InGaZnO4 (R3m) with Ti on 6.25% of the Zn sites (7.7×10²⁰ cm⁻³), crystal with Ga and Zn in separate layers, periodic array of neutral dopants, at the undoped r2SCAN lattice, no spin-orbit coupling by LAK on r²SCAN geometries (remark: not checked against measurements) → mean energy of the lowest Ti d level in the conduction band (above the valence band edge) 3.64 eV, bottom of the lowest Ti d level in the conduction band (above the valence band edge) 3.57 eV, top of the lowest Ti d level in the conduction band (above the valence band edge) 3.69 eV, filling of the lowest Ti d level in the conduction band 1 %, share on Ti of the lowest Ti d level in the conduction band 65 %
crystalline InGaZnO₄ (R3m) containing 7.7×10²⁰ cm⁻³ of substitutional Ti on 6.25% of the Ga positions, ordered uncharged dopants in a crystal with separate gallium and zinc layers, r2SCAN-optimized lattice of the undoped material, spin-orbit effects ignored by DFT (r2SCAN) (remark: not checked against measurements) → mean energy of the lowest Ti d level in the conduction band (above the valence band edge) 3.28 eV, bottom of the lowest Ti d level in the conduction band (above the valence band edge) 3.25 eV, top of the lowest Ti d level in the conduction band (above the valence band edge) 3.40 eV, filling of the lowest Ti d level in the conduction band 0.0 %, share on Ti of the lowest Ti d level in the conduction band 74 %
SnO₂:Ti (P42/mnm, 6.25% of the Sn sublattice, [Ti] = 1.7×10²¹ cm⁻³), without spin-orbit coupling, periodic arrangement of neutral dopant atoms, undoped bulk r2SCAN cell dimensions by LAK on r²SCAN geometries (remark: not checked against measurements) → mean energy of the lowest Ti d level in the conduction band (above the valence band edge) 3.07 eV, bottom of the lowest Ti d level in the conduction band (above the valence band edge) 3.01 eV, top of the lowest Ti d level in the conduction band (above the valence band edge) 3.10 eV, filling of the lowest Ti d level in the conduction band 0.0 %, share on Ti of the lowest Ti d level in the conduction band 83 %
crystalline InGaZnO₄ (R3m) containing 7.7×10²⁰ cm⁻³ of substitutional Ti on 6.25% of the In positions, ordered uncharged dopants in a crystal with separate gallium and zinc layers, r2SCAN-optimized lattice of the undoped material, spin-orbit effects ignored by DFT (r2SCAN) (remark: not checked against measurements) → mean energy of the lowest Ti d level in the conduction band (above the valence band edge) 2.77 eV, bottom of the lowest Ti d level in the conduction band (above the valence band edge) 2.76 eV, top of the lowest Ti d level in the conduction band (above the valence band edge) 2.78 eV, filling of the lowest Ti d level in the conduction band 0.0 %, share on Ti of the lowest Ti d level in the conduction band 81 %